With r2SCAN+rVV10, we obtain for RbDy2Ag3Te5 in Cmcm an energy of formation of -1.0 eV/atom.

Calculations on Ag₂Au₂Ge in C2/m with r2SCAN yield an interband ε2 (0.5 eV) of 94, an interband ε2 (0.75 eV) of 61, an interband ε2 (1 eV) of 46, an interband ε2 (1.25 eV) of 42, an interband ε2 (1.5 eV) of 30 and an interband ε2 (2 eV) of 22.